* MgAg2SiS4 (I-42m), at 4 GPa: DFT (r2SCAN) cell length a 5.365 Å, unit-cell edge length c 11.41 Å, calculated density 4.008 g/cm3, average nearest-neighbor distance 2.250 Å, shortest S–neighbor distance in the first coordination shell 2.117 Å, distance from S to its farthest first-shell neighbor 2.117 Å
* FeTiTe (F-43m): DFT (r2SCAN) cell length a 5.844 Å, calculated density 7.700 g/cm3, average nearest-neighbor distance 2.530 Å
* HgCdBeS3 (Cm): hybrid DFT (HSE06) cell length a 6.774 Å, unit-cell parameter b 3.911 Å, unit-cell edge length c 9.829 Å, calculated density 5.334 g/cm3, average nearest-neighbor distance 2.316 Å, average distance between Hg and its 4 nearest neighbours 2.508 Å
* In6P3AsSb2 (P3m1), uniaxial strain ε = -0.5% along [1-100]: DFT (r2SCAN) cell length a 4.336 Å, unit-cell edge length c 21.42 Å, calculated density 5.219 g/cm3, average nearest-neighbor distance 2.613 Å, shortest In–neighbor distance in the first coordination shell 2.551 Å, distance from In to its farthest first-shell neighbor 2.830 Å
* Cd3MgS2Se2 (R3m): DFT (r2SCAN) cell length a 4.206 Å, unit-cell edge length c 41.37 Å, calculated density 4.587 g/cm3, average nearest-neighbor distance 2.563 Å
* VTe2 (R3m): r²SCAN+D3(BJ) cell length a 3.614 Å, unit-cell edge length c 20.50 Å, calculated density 6.579 g/cm3, average nearest-neighbor distance 2.705 Å
* wurtzite BeS (P63mc), under 8 GPa pressure: DFT (r2SCAN) cell length a 3.353 Å, unit-cell edge length c 5.537 Å, calculated density 2.530 g/cm3, average nearest-neighbor distance 2.059 Å, shortest S–neighbor distance in the first coordination shell 2.059 Å, distance from S to its farthest first-shell neighbor 2.067 Å; vs expt.: BeS (cubic, F-43m) at ambient pressure: density 2.36 g/cm³ (298 K)
* MgCd2Zn4O7 (Cm): hybrid DFT (HSE06) cell length a 10.33 Å, unit-cell parameter b 3.087 Å, unit-cell edge length c 9.427 Å, calculated density 6.916 g/cm3, average nearest-neighbor distance 2.121 Å, angle β between the conventional lattice vectors a and c 96.01 degrees
* ZnAgAu2 (P4/mmm), under 16 GPa pressure: DFT (r2SCAN) (remark: doubtful) cell length a 2.880 Å, unit-cell edge length c 7.238 Å, distance from Au to its farthest first-shell neighbor 2.880 Å
* B3NP2 (Imm2), uniaxial strain ε = -1.5% along [010]: DFT (r2SCAN) cell length a 3.009 Å, unit-cell parameter b 8.900 Å, unit-cell edge length c 4.260 Å, calculated density 3.155 g/cm3, average nearest-neighbor distance 1.718 Å, shortest B–neighbor distance in the first coordination shell 1.573 Å
* AgBS2 (C2/c), -3% (001) biaxial strain: HSE06+D3 cell length a 7.286 Å, unit-cell parameter b 8.840 Å, unit-cell edge length c 5.205 Å, calculated density 3.984 g/cm3, average nearest-neighbor distance 2.021 Å, shortest Ag–neighbor distance in the first coordination shell 2.386 Å
* Ba2Ag3In (Cm): DFT (r2SCAN) cell length a 11.45 Å, unit-cell parameter b 5.087 Å, unit-cell edge length c 8.228 Å, calculated density 6.756 g/cm3, average nearest-neighbor distance 3.086 Å, angle β between the conventional lattice vectors a and c 133.0 degrees
* Cs2GeCl5Br (I4mm), -0.8% uniaxial strain along [110]: hybrid DFT (HSE06) cell length a 7.520 Å, unit-cell edge length c 10.51 Å, calculated density 3.329 g/cm3, average nearest-neighbor distance 2.644 Å, shortest Br–neighbor distance in the first coordination shell 2.487 Å, distance from Br to its farthest first-shell neighbor 2.487 Å
* TiPt2S3Se3 (Cm): r²SCAN+D3(BJ) cell length a 18.02 Å, unit-cell parameter b 3.573 Å, unit-cell edge length c 5.736 Å, calculated density 6.938 g/cm3, average nearest-neighbor distance 2.413 Å, angle β between the conventional lattice vectors a and c 91.67 degrees
* VInSbF6 (P3): r²SCAN+rVV10 cell length a 5.843 Å, unit-cell edge length c 4.891 Å, calculated density 4.610 g/cm3, average nearest-neighbor distance 2.079 Å, shortest V–neighbor distance in the first coordination shell 2.033 Å, distance from V to its farthest first-shell neighbor 2.135 Å
* RhHfLiSi (F-43m): DFT (r2SCAN) cell length a 6.115 Å, calculated density 9.189 g/cm3, average nearest-neighbor distance 2.648 Å